According to EAM (force field), Mg₄PdPtCu₆ [No. 166] (1:1 superlattice) (remark: doubtful: it relaxed to a cell whose proportions differ from the given one's by over 8%) has a bulk modulus of 105 GPa. At the WC level, LaCuAu₂ [No. 63] shows a DOS near EF (about ±0.4 eV) of 0.478 states/eV per atom. According to r2SCAN, TiRhCu [No. 63] has a cell volume per atom of 14 Å³ per atom. At the r2SCAN level, BaPdRuSi₂ [No. 119] shows an E_form of -0.7 eV atom⁻¹.